DFT results

| formula | method | remark | result |
|---|---|---|---|
| largely disordered Ti3Tl/amorphous ZrO2 interface, with 2 interfacial O atoms per nm² | r²SCAN with HSE06 band edges | a learned potential made the glass; doubtful | p-type SBH 4.294 eV |
| Ta5Sb4 on AlP(110) | r²SCAN with HSE06 band edges | this method failed its lab check | n-type SBH 0.83 eV; p-type SBH 1.43 eV |